Relaxed structures from a DFT study of Ta on Nb's site at the 1/2⟨111⟩ 71° mixed dislocation in Nb (Im-3m)

They can include metastable forms and reference structures, such as a clean host or a free molecule. Learned potentials proposed many of the starting structures, and made any amorphous part.

The defect in the dipole's cell (Nb413Ta), relaxed in PBEsol with the first 231 atoms held:
414
Lattice="30.7444 0 -0.4724 1.2565 27.8429 0.4441 0 0 8.5031" pbc="T T T"
Nb 22.261 0.869 -0.158
Nb 30.172 14.878 -0.201
Nb 30.589 0.987 -0.059
Nb 26.394 3.085 -0.128
Nb 18.149 3.307 -0.14
Nb 22.319 5.407 -0.131
Nb 30.457 5.461 -0.126
Nb 26.357 7.661 -0.135
Nb 18.396 7.866 -0.108
Nb 22.403 10.064 -0.128
Nb 30.254 10.107 -0.138
Nb 26.313 12.347 -0.138
Nb 18.601 12.674 -0.056
Nb 22.437 14.836 -0.087
Nb 10.872 8.431 0.123
Nb 23.456 24.223 0.204
Nb 19.292 26.697 0.184
Nb 3.557 7.941 0.307
Nb 3.998 3.44 0.402
Nb 8.165 5.905 0.442
Nb 27.678 26.411 0.353
Nb 27.799 21.94 0.467
Nb 16.674 1.158 0.729
Nb 12.51 3.631 0.707
Nb 28.869 17.155 0.727
Nb 25.028 0.812 0.815
Nb 20.915 3.177 0.809
Nb 29.146 3.159 0.826
Nb 25.023 5.361 0.81
Nb 16.885 5.607 0.83
Nb 29.027 7.71 0.813
Nb 21.031 7.76 0.818
Nb 25.02 9.994 0.808
Nb 28.905 12.417 0.795
Nb 21.147 12.513 0.847
Nb 25.007 14.714 0.813
Nb 25.105 19.421 0.789
Nb 17.26 10.335 0.872
Nb 21.224 17.34 0.932
Nb 13.279 8.176 0.956
Nb 21.863 22.118 1.044
Nb 6.088 8.137 1.176
Nb 22.105 26.534 1.169
Nb 2.453 5.571 1.292
Nb 2.082 10.26 1.252
Nb 26.288 24.153 1.263
Nb 6.842 3.615 1.421
Nb 30.477 26.536 1.359
Nb 19.48 0.996 1.702
Nb 15.344 3.463 1.724
Nb 11.181 5.919 1.677
Nb 27.601 14.728 1.735
Nb 27.798 0.863 1.791
Nb 23.657 3.092 1.754
Nb 27.733 5.382 1.756
Nb 19.61 5.498 1.765
Nb 23.688 7.681 1.753
Nb 15.797 7.991 1.822
Nb 27.645 10.01 1.756
Nb 19.812 10.186 1.781
Nb 23.72 12.387 1.764
Nb 23.726 17.131 1.813
Nb 27.474 19.428 1.751
Nb 19.9 15.005 1.861
Nb 8.502 8.416 1.996
Nb 20.622 24.391 2.023
Nb 24.782 21.933 2.066
Nb 0.938 7.81 2.226
Nb 0.727 12.575 2.179
Nb 24.898 26.41 2.17
Nb 1.182 3.284 2.259
Nb 5.244 5.707 2.257
Nb 29.123 24.231 2.323
Nb 9.678 3.696 2.482
Nb 30.171 14.878 2.633
Nb 22.261 0.869 2.677
Nb 26.394 3.085 2.706
Nb 18.149 3.307 2.694
Nb 22.319 5.407 2.704
Nb 30.457 5.461 2.708
Nb 14.103 5.736 2.703
Nb 26.357 7.661 2.7
Nb 18.396 7.866 2.727
Nb 22.403 10.064 2.706
Nb 30.254 10.107 2.697
Nb 26.313 12.347 2.697
Nb 22.437 14.836 2.748
Nb 26.298 17.023 2.688
Nb 30.589 0.987 2.775
Nb 18.601 12.674 2.778
Nb 22.696 19.679 2.793
Nb 10.872 8.432 2.958
Nb 23.456 24.222 3.039
Nb 19.292 26.697 3.019
Nb 3.557 7.941 3.141
Nb 3.998 3.44 3.236
Nb 27.678 26.411 3.187
Nb 8.165 5.905 3.276
Nb 27.799 21.941 3.302
Nb 12.509 3.631 3.541
Nb 25.028 0.812 3.649
Nb 16.674 1.158 3.563
Nb 20.915 3.177 3.643
Nb 25.023 5.361 3.644
Nb 29.027 7.71 3.647
Nb 25.02 9.994 3.643
Nb 28.905 12.417 3.629
Nb 25.007 14.714 3.648
Nb 28.869 17.155 3.561
Nb 25.105 19.421 3.623
Nb 29.146 3.159 3.66
Nb 16.885 5.607 3.665
Nb 21.031 7.76 3.652
Nb 17.26 10.335 3.706
Nb 21.147 12.513 3.681
Nb 13.28 8.177 3.79
Nb 21.224 17.34 3.766
Nb 21.863 22.118 3.878
Nb 6.088 8.137 4.011
Nb 22.105 26.534 4.003
Nb 2.453 5.571 4.126
Nb 2.081 10.26 4.086
Nb 26.288 24.153 4.098
Nb 30.477 26.536 4.193
Nb 6.842 3.615 4.256
Nb 19.48 0.996 4.537
Nb 11.181 5.919 4.512
Nb 27.798 0.863 4.625
Nb 23.656 3.092 4.588
Nb 15.344 3.463 4.558
Nb 27.733 5.382 4.591
Nb 19.61 5.498 4.599
Nb 23.688 7.681 4.587
Nb 27.644 10.01 4.591
Nb 19.812 10.186 4.616
Nb 23.72 12.387 4.599
Nb 27.601 14.728 4.57
Nb 23.726 17.131 4.647
Nb 27.474 19.429 4.585
Nb 15.797 7.991 4.657
Nb 19.9 15.005 4.695
Nb 8.502 8.416 4.83
Nb 24.783 21.933 4.901
Nb 20.622 24.391 4.857
Nb 0.727 12.575 5.013
Nb 24.898 26.41 5.004
Nb 1.182 3.284 5.094
Nb 5.244 5.707 5.091
Nb 0.938 7.81 5.06
Nb 29.124 24.231 5.158
Nb 9.678 3.696 5.316
Nb 22.261 0.869 5.511
Nb 26.393 3.085 5.54
Nb 18.149 3.307 5.528
Nb 22.319 5.407 5.538
Nb 30.457 5.461 5.543
Nb 14.103 5.736 5.537
Nb 26.357 7.661 5.534
Nb 22.403 10.064 5.54
Nb 30.254 10.107 5.531
Nb 26.313 12.347 5.531
Nb 30.171 14.878 5.467
Nb 26.298 17.023 5.523
Nb 30.589 0.987 5.609
Nb 18.396 7.866 5.561
Nb 18.601 12.674 5.613
Nb 22.437 14.836 5.582
Nb 22.696 19.679 5.628
Nb 10.872 8.432 5.792
Nb 23.456 24.222 5.873
Nb 19.292 26.697 5.853
Nb 3.557 7.941 5.976
Nb 27.678 26.411 6.021
Nb 3.998 3.44 6.071
Nb 8.165 5.905 6.11
Nb 27.799 21.941 6.136
Nb 16.674 1.158 6.397
Nb 12.51 3.63 6.376
Nb 28.869 17.155 6.396
Nb 25.028 0.812 6.483
Nb 20.914 3.177 6.478
Nb 29.146 3.159 6.495
Nb 25.023 5.361 6.478
Nb 16.885 5.607 6.499
Nb 29.027 7.71 6.481
Nb 21.031 7.76 6.487
Nb 25.02 9.994 6.477
Nb 17.26 10.335 6.54
Nb 28.905 12.417 6.463
Nb 21.147 12.513 6.516
Nb 25.007 14.714 6.482
Nb 25.105 19.422 6.458
Nb 13.28 8.177 6.625
Nb 21.224 17.34 6.6
Nb 21.863 22.118 6.712
Nb 6.088 8.137 6.845
Nb 22.105 26.534 6.838
Nb 2.082 10.26 6.921
Nb 26.288 24.153 6.932
Nb 2.453 5.571 6.96
Nb 30.477 26.536 7.027
Nb 6.842 3.615 7.09
Nb 11.181 5.919 7.346
Nb 19.48 0.996 7.371
Nb 23.656 3.092 7.422
Nb 15.344 3.463 7.393
Nb 27.733 5.382 7.425
Nb 19.61 5.498 7.433
Nb 23.687 7.681 7.422
Nb 27.644 10.01 7.425
Nb 19.812 10.186 7.45
Nb 23.72 12.387 7.433
Nb 27.601 14.728 7.404
Nb 27.474 19.429 7.42
Nb 27.798 0.863 7.459
Nb 15.797 7.991 7.491
Nb 19.9 15.005 7.529
Nb 23.726 17.131 7.482
Nb 8.502 8.416 7.665
Nb 24.782 21.933 7.735
Nb 20.622 24.391 7.691
Nb 0.727 12.575 7.847
Nb 24.898 26.41 7.838
Nb 1.182 3.284 7.928
Nb 5.244 5.707 7.926
Nb 0.938 7.81 7.894
Nb 29.124 24.231 7.992
Nb 9.678 3.696 8.15
Nb 14.103 5.736 8.371
Nb 26.298 17.023 8.357
Nb 22.696 19.679 8.462
Nb 14.752 10.514 -0.018
Nb 18.714 17.519 0.042
Nb 10.966 13.137 0.098
Nb 14.827 15.34 0.065
Nb 19.083 22.246 0.083
Nb 7.105 10.689 0.186
Nb 3.264 12.769 0.234
Nb 8.289 1.437 0.559
Nb 13.538 13.018 1
Nb 17.373 15.179 0.969
Nb 13.569 17.79 1.042
Nb 17.575 19.986 1.022
Nb 9.612 20.188 1.04
Nb 5.514 22.386 1.039
Nb 13.65 22.443 1.044
Nb 1.223 24.404 0.982
Nb 9.572 24.763 1.041
Nb 5.377 26.857 0.972
Nb 9.675 10.825 1.059
Nb 5.803 12.968 1.114
Nb 9.658 15.503 1.051
Nb 5.719 17.737 1.05
Nb 1.67 19.904 1.078
Nb 17.818 24.546 1.053
Nb 13.706 26.984 1.07
Nb 1.966 15.075 1.151
Nb 2.664 1.147 1.396
Nb 30.723 22.138 1.488
Nb 11.069 1.441 1.576
Nb 31.373 17.389 1.604
Nb 12.248 10.723 1.934
Nb 16.075 12.85 1.887
Nb 20.176 19.863 1.926
Nb 8.373 13.118 2.012
Nb 4.501 15.269 2.04
Nb 12.253 15.464 1.981
Nb 16.161 17.667 1.966
Nb 8.332 17.848 1.999
Nb 4.286 20.036 1.992
Nb 12.27 20.17 2.003
Nb 16.359 22.355 1.983
Nb 8.242 22.455 1.999
Nb 4.04 24.561 1.959
Nb 12.313 24.76 1.991
Nb 16.486 26.857 2.045
Nb 8.168 26.984 1.956
Nb 4.601 10.455 2.142
Nb 5.488 1.31 2.387
Nb 13.861 1.319 2.578
Nb 29.886 19.707 2.571
Nb 14.752 10.514 2.816
Nb 2.557 26.697 2.823
Nb 10.966 13.136 2.933
Nb 14.827 15.34 2.9
Nb 18.714 17.519 2.876
Nb 10.955 17.85 2.937
Nb 6.935 20.136 2.932
Nb 14.938 20.093 2.928
Nb 19.083 22.246 2.917
Nb 2.77 22.274 2.926
Nb 10.95 22.498 2.935
Nb 6.822 24.686 2.919
Nb 15.053 24.675 2.938
Nb 10.939 27.038 2.932
Nb 7.105 10.689 3.02
Nb 7.068 15.431 2.951
Nb 3.147 17.583 2.967
Nb 3.263 12.769 3.068
Nb 8.289 1.437 3.393
Nb 13.538 13.018 3.834
Nb 17.373 15.18 3.804
Nb 1.223 24.404 3.816
Nb 5.376 26.858 3.806
Nb 9.675 10.826 3.894
Nb 5.802 12.966 3.949
Nb 9.659 15.5 3.884
Nb 5.715 17.737 3.884
Nb 13.571 17.787 3.875
Nb 1.67 19.904 3.912
Nb 17.576 19.986 3.856
Ta 9.612 20.188 3.881
Nb 5.51 22.386 3.873
Nb 13.651 22.445 3.878
Nb 17.818 24.546 3.888
Nb 9.574 24.767 3.875
Nb 13.706 26.984 3.904
Nb 1.966 15.075 3.985
Nb 2.665 1.147 4.23
Nb 30.723 22.138 4.323
Nb 11.07 1.441 4.411
Nb 31.373 17.389 4.439
Nb 16.075 12.849 4.721
Nb 12.249 10.723 4.769
Nb 8.373 13.119 4.846
Nb 12.252 15.467 4.818
Nb 16.162 17.667 4.801
Nb 8.322 17.831 4.826
Nb 20.176 19.863 4.76
Nb 4.289 20.036 4.829
Nb 12.29 20.17 4.83
Nb 16.359 22.354 4.817
Nb 8.232 22.473 4.827
Nb 4.04 24.561 4.794
Nb 12.311 24.758 4.829
Nb 8.168 26.984 4.79
Nb 4.501 15.268 4.874
Nb 16.486 26.858 4.879
Nb 4.601 10.455 4.977
Nb 5.489 1.309 5.222
Nb 13.862 1.32 5.412
Nb 29.885 19.707 5.405
Nb 14.752 10.514 5.65
Nb 14.827 15.34 5.734
Nb 18.715 17.519 5.71
Nb 2.557 26.697 5.657
Nb 10.966 13.136 5.768
Nb 7.067 15.428 5.788
Nb 3.147 17.583 5.801
Nb 10.946 17.866 5.763
Nb 6.954 20.137 5.759
Nb 14.941 20.092 5.766
Nb 19.083 22.246 5.751
Nb 2.77 22.274 5.761
Nb 10.94 22.479 5.762
Nb 6.82 24.688 5.757
Nb 15.054 24.675 5.773
Nb 10.939 27.038 5.766
Nb 7.105 10.689 5.854
Nb 3.263 12.769 5.902
Nb 8.289 1.437 6.228
Nb 17.373 15.179 6.638
Nb 5.376 26.858 6.64
Nb 9.676 10.825 6.728
Nb 13.537 13.019 6.668
Nb 9.661 15.503 6.717
Nb 5.717 17.74 6.718
Nb 13.568 17.787 6.709
Nb 1.671 19.904 6.746
Nb 17.576 19.986 6.689
Nb 9.612 20.187 6.722
Nb 5.512 22.383 6.707
Nb 13.647 22.445 6.712
Nb 1.223 24.404 6.651
Nb 17.818 24.547 6.722
Nb 9.576 24.763 6.709
Nb 13.705 26.983 6.738
Nb 5.802 12.966 6.783
Nb 1.965 15.074 6.82
Nb 2.664 1.147 7.065
Nb 11.069 1.441 7.245
Nb 30.723 22.138 7.157
Nb 31.374 17.389 7.273
Nb 12.248 10.723 7.603
Nb 16.075 12.85 7.555
Nb 12.253 15.466 7.65
Nb 16.161 17.667 7.635
Nb 20.176 19.862 7.595
Nb 4.041 24.561 7.628
Nb 8.168 26.983 7.625
Nb 8.373 13.119 7.681
Nb 4.502 15.269 7.709
Nb 8.326 17.836 7.662
Nb 4.289 20.036 7.661
Nb 12.284 20.17 7.666
Nb 16.358 22.355 7.652
Nb 8.235 22.467 7.662
Nb 12.311 24.757 7.661
Nb 16.486 26.857 7.713
Nb 4.601 10.455 7.811
Nb 5.489 1.309 8.056
Nb 13.862 1.319 8.246
Nb 29.886 19.707 8.24
Nb 2.557 26.697 8.491
Nb 7.068 15.43 8.622
Nb 3.148 17.584 8.635
Nb 10.952 17.854 8.603
Nb 6.941 20.136 8.599
Nb 14.938 20.092 8.6
Nb 2.771 22.274 8.595
Nb 10.947 22.491 8.602
Nb 6.821 24.686 8.591
Nb 15.053 24.675 8.606
Nb 10.94 27.038 8.6
